DFT results

With r²SCAN, we obtain for Y6IrIn2 (space group Amm2) an E_f of -0.58 eV per atom.

Calculations on HfSe2S (space group P21/m) with r2SCAN+rVV10 yield an E_f of -1.27 eV per atom.

Calculations on La3NiCu (space group C2/m) with r²SCAN yield an E_f of -0.15 eV per atom.

Calculations on Ba2RhZn2 (space group C2/m) with r²SCAN yield an E_f of -0.29 eV per atom.

Calculations on RbGaS2 (space group C2/c) with r2SCAN+rVV10 yield an E_f of -1.26 eV per atom.

With r²SCAN, we obtain for Ca2Ru5B4 (space group Fmmm) an E_f of -0.35 eV per atom.

With r2SCAN+rVV10, we obtain for Cs3KOBr2 (space group Immm) an E_f of -1.67 eV per atom.

With r2SCAN+rVV10, we obtain for CuGaCOCl4 (space group P-1) an E_f of -1.05 eV per atom.

Calculations on SrPtBi (space group I41md) with r2SCAN+rVV10 yield an E_f of -0.82 eV per atom.

With r²SCAN, we obtain for NiPd6Cu2 (space group Fmmm) an E_f of -0.06 eV per atom.

Calculations on Pb13O10Br6 (space group C2/c) with r²SCAN yield an E_f of -1.26 eV per atom.

Calculations on Cs2AcPu2O7 (space group I4/mmm) with r2SCAN+U yield an E_f of -2.97 eV per atom.

Calculations on Ca6Zn2N (space group Fm-3m) with r²SCAN yield an E_f of -0.38 eV per atom.

With r2SCAN+rVV10, we obtain for KNaNp2Br8 (space group P-1) an E_f of -1.86 eV per atom.

With r²SCAN, we obtain for Zr2Ni3Pt3 (space group Pmmm) an E_f of -0.79 eV per atom.

Calculations on Tl2Sc2SnSe6 (space group C2/m) with r2SCAN+rVV10 yield an E_f of -1.15 eV per atom.